Simulation summary

Q: What does r2SCAN shifted to the HSE06 gap give for Ca2ZnP2 (#194)?
A: The refractive index at long wavelengths is 3.02, the electronic permittivity is 9.10, the refractive index at 589 nm is 3.77, the birefringence at long wavelengths is 0.048, the birefringence at 589 nm is 1.379 and the onset of direct absorption at 1 per μm is 1.65 eV.

Task: estimate the r²SCAN result for MgPd4Ag3 (#139).
Answer: reflectance (450 nm) 53 %, reflectance (550 nm) 56 %, reflectance (633 nm) 59 % and reflectance (650 nm) 59 %

Q: What does r2SCAN+rVV10 give for La4RhTe3 (#13)?
A: The volume is 32.7 Å³ per atom.

Task: estimate the r2SCAN+rVV10 result for Fr2KTmCl6 (Fm-3m) (remark: 4f levels left out).
Answer: computed band gap 5.73 eV

Task: estimate the r²SCAN result for K4NaF5 (#166).
Answer: electrons per atom (filled shells, K 3p) 6.0, band centre from the valence band top (filled shells, K 3p) -9.72 eV, electrons per atom (filled shells, F 2p) 5.8 and band centre from the valence band top (filled shells, F 2p) -0.41 eV

Q: What does r2SCAN+rVV10 shifted to the HSE06 gap give for Nd2(C2O4)3·6H2O (#2)?
A: The refractive index at 589 nm (at 47° from a) is 1.59, the refractive index at 589 nm (at 43° from b) is 1.64 and the refractive index at 589 nm (at 30° from c) is 1.64.

Q: What does r²SCAN give for Ba3Pt4Zn4 (#217)?
A: The nearest neighbours (Pt–Zn) is 2.53 Å and the nearest neighbours (Ba–Pt) is 3.27 Å.

Q: What does r2SCAN+rVV10 give for C12H4Br4O2 (P21/c)?
A: The electrons per atom (filled shells, Br 4p) is 5.0 and the band centre from the valence band top (filled shells, Br 4p) is -2.36 eV.

Task: estimate the r²SCAN result for Ca2Cu3GaGe4 (#115).
Answer: reflectance (450 nm) 50 %, reflectance (550 nm) 46 %, reflectance (633 nm) 48 % and reflectance (650 nm) 49 %

Q: What does r²SCAN give for ScMgCu4 (F-43m)?
A: The formation energy is -0.23 eV per atom.

Q: What does r2SCAN+rVV10 give for C11H11F3O4 (#5)?
A: The mean Bader charge (C) is 0.39 e, the mean Bader charge (H) is 0.22 e, the mean Bader charge (O) is -1.17 e and the mean Bader charge (F) is -0.68 e.

Task: estimate the r2SCAN+rVV10 result for Sr2Pb3SnSe6 (#12).
Answer: formation energy -1.19 eV per atom

Q: What does r²SCAN give for ZrTaMn2Ir2Al2 (#115)?
A: The unscreened plasma energy of free electrons is 2.55 eV, the least unscreened plasma energy over polarisations is 2.48 eV, the lowest plasmon is 18.63 eV, the sunlight absorbed by an opaque piece is 49 %, the daylight through a 10 nm film is 25 % and the width of hyperbolic range is 0.00 eV.

Q: What does r²SCAN give for Cu6GaSi (Pmm2)?
A: The formation energy is -0.09 eV per atom.

Task: estimate the r²SCAN result for Sr5Nb4O15 (#164).
Answer: mean Bader basin volume (Sr) 16.4 Å³, mean Bader basin volume (Nb) 8.9 Å³ and mean Bader basin volume (O) 13.5 Å³

Task: estimate the r²SCAN result for LaNi4Al6 (#187).
Answer: permittivity at 633 nm (ε1) -4.1 and permittivity at 633 nm (ε2) 20

Task: estimate the HSE result for K4AuO4 (#87).
Answer: sizes of the largest moments within atomic spheres (Au) 0.27 μB and sizes of the largest moments within atomic spheres (O) 0.15 μB

Task: estimate the r²SCAN result for Sr2Rh4ZnSb3 (P-4m2).
Answer: electrons per atom (filled shells, Rh 4d) 8.6, band centre from the Fermi level (filled shells, Rh 4d) -2.48 eV, electrons per atom (filled shells, Zn 3d) 10, band centre from the Fermi level (filled shells, Zn 3d) -7.27 eV, electrons per atom (filled shells, Sb 5s) 1.6 and band centre from the Fermi level (filled shells, Sb 5s) -10.19 eV

Q: What does r²SCAN give for ZrVPd6 (#123)?
A: The mean Bader basin volume (Zr) is 12.3 Å³, the mean Bader basin volume (V) is 10.5 Å³ and the mean Bader basin volume (Pd) is 16.6 Å³.

Q: What does r²SCAN give for BOYS (#148)?
A: The gap slope with pressure is 114 meV/GPa, the computed gap slope with log volume is -6.95 eV, the computed least direct gap slope with log volume is -7.44 eV and the hydrostatic bulk modulus is 60.8 GPa.

Task: estimate the r2SCAN+rVV10 result for Cs4K2BiAs (#187).
Answer: mean Bader charge (Cs) 0.61 e, mean Bader charge (K) 0.70 e, mean Bader charge (Bi) -1.89 e and mean Bader charge (As) -1.95 e

Task: estimate the r2SCAN+rVV10 result for Rb2MgIBr3 (#71).
Answer: electron density of states mass 0.39 m_e, effective density of conduction states at 300 K 6.1e+18 per cm³, distance to the next conduction band 0.62 eV, hole mass 1.2 m_e, hole density of states mass 2.4 m_e and effective density of valence states at 300 K 9.4e+19 per cm³

Task: estimate the HSE result for Tl3SrMn2Cl9 (#164).
Answer: computed least direct gap 4.74 eV and computed band gap with spin-orbit coupling 4.39 eV

Task: estimate the r2SCAN+rVV10 result for C14H14IN3 (#2).
Answer: computed least direct gap with spin-orbit coupling 1.60 eV